Calculations on trigonal GaVC2 (space group No. 156) (-2.25% uniaxial strain along [0001], other dimensions held) with GGA-PBE (remark: doubtful) yield a strain energy E_s of 5.155 meV atom⁻¹.

In the lab, LaAlO3 (perovskite, R-3c) shows a formation enthalpy of -1801.6 kJ/mol (298 K). With LDA, we obtain for LaAlO3 (space group I4/mcm) a formation energy of -3.66 eV atom⁻¹.